Simulation summary

Calculations on dissolved La in IrO2 (P42/mnm) (rich limits set by the pure elements or spontaneous vacancies, ignoring other compounds) with RPBE on r2SCAN geometries (remark: the same calculation in r2SCAN missed its lab check; this route is in doubt) yield an Ir-rich equilibrium activation enthalpy of diffusion via V_Ir, with its most stable site as the zero of energy of 5.51 eV and a Q (V_Ir mechanism, equilibrium, O-rich, from the most stable site) of 3.69 eV.